Simulation summary

amorphous Si75Al19B6 oxynitride with 65% N by r2SCAN with HSE06's shift (remark: a learned potential made the glass) => computed band gap energy by the Tauc method 4.87 eV, optical constant n at 633 nm 1.900
melt-quenched amorphous Hf0.27Ta0.27Ti0.24Nb0.22O2.245 by r2SCAN with HSE06's shift (remark: a learned potential made the glass) => computed band gap energy by the Tauc method 4.33 eV, optical constant n at 633 nm 2.177
melt-quenched amorphous Al0.48Si0.47P0.05O1.785 by r2SCAN+rVV10 (remark: a learned potential made the glass) => mass density 2.435 g/cm³, Young's modulus of elasticity 79.9 GPa, average cation CN 4.13, average bond length 1.696 angstrom, formation energy relative to the pure elements -3.00 eV atom⁻¹
melt-quenched amorphous Si0.58B0.35Al0.07O1.79 by r²SCAN (remark: a learned potential made the glass) => DC dielectric constant 3.96
melt-quenched amorphous Ge7P12Sb26Se55 by r2SCAN with HSE06's shift (remark: a learned potential made the glass; this method failed a lab check: Tauc gap, between like materials) => computed band gap energy by the Tauc method 1.35 eV
melt-quenched amorphous Sn0.6Zn0.4O1.6 by r2SCAN+rVV10 (remark: a learned potential made the glass) => mass density 6.378 g/cm³, Young's modulus of elasticity 119 GPa, average cation CN 5.36, average bond length 2.050 angstrom, formation energy relative to the pure elements -1.70 eV atom⁻¹
amorphous In74W20Sn6 oxide by r2SCAN+rVV10 (remark: a learned potential made the glass) => mass density 6.997 g/cm³, Young's modulus of elasticity 94.6 GPa, average cation CN 5.62, average bond length 2.094 angstrom, formation energy relative to the pure elements -1.92 eV atom⁻¹
melt-quenched amorphous Ge19Se76Te5 by r2SCAN with HSE06's shift (remark: a learned potential made the glass) => optical constant n at 1550 nm 2.589
melt-quenched amorphous Al0.84Hf0.11Ba0.05O1.53 by r2SCAN+rVV10 (remark: a learned potential made the glass) => mass density 4.201 g/cm³, Young's modulus of elasticity 141 GPa, average cation CN 4.99, average bond length 1.948 angstrom, formation energy relative to the pure elements -3.29 eV atom⁻¹
melt-quenched amorphous Zn0.5Ga0.27Si0.17Ge0.06O1.365 by r2SCAN+rVV10 (remark: a learned potential made the glass) => mass density 4.710 g/cm³, Young's modulus of elasticity 91.6 GPa, average cation CN 4.26, average bond length 1.889 angstrom, formation energy relative to the pure elements -2.01 eV atom⁻¹
melt-quenched amorphous Nb0.7Ge0.17Ti0.13O2.35 by r2SCAN+rVV10 (remark: a learned potential made the glass) => mass density 4.086 g/cm³, Young's modulus of elasticity 66.7 GPa, average cation CN 5.23, average bond length 1.911 angstrom, formation energy relative to the pure elements -2.71 eV atom⁻¹
melt-quenched amorphous Hf0.48Ta0.27Al0.25O2.01 by r2SCAN+rVV10 (remark: a learned potential made the glass) => mass density 7.871 g/cm³, Young's modulus of elasticity 141 GPa, average cation CN 5.83, average bond length 2.014 angstrom, formation energy relative to the pure elements -3.40 eV atom⁻¹
melt-quenched amorphous Si0.69La0.25Ti0.06O1.875 by a learned potential => mass density 3.335 g/cm³, atomic number density 66.40 atoms/nm³, average cation coordination 4.75
amorphous La53Zr40Ta7 oxide by r2SCAN with HSE06's shift (remark: a learned potential made the glass) => computed band gap energy by the Tauc method 5.12 eV, optical constant n at 633 nm 2.102
amorphous Ge27Si23Te50 oxide by r²SCAN (remark: a learned potential made the glass) => DC dielectric constant 11.7
melt-quenched amorphous Zn0.78Si0.22O1.22 by r2SCAN+rVV10 (remark: a learned potential made the glass) => mass density 4.713 g/cm³, Young's modulus of elasticity 85.8 GPa, average cation CN 4.14, average bond length 1.908 angstrom, formation energy relative to the pure elements -1.98 eV atom⁻¹